[PBE in a virtual crystal] strained W–4Re (glide component −1%, normal component +0.5%) (remark: counted from the easy core): energy of the hard core = 131 meV per b
[VASP (PBE) with frozen cores] W strained −0.6% glide, +1% normal (remark: counted from the easy core): energy of the hard core = 145 meV per b
[VASP (PBE) with frozen cores] strained W–4Os (glide component −1%, normal component +1%) (remark: counted from the easy core): energy of the hard core = 141 meV per b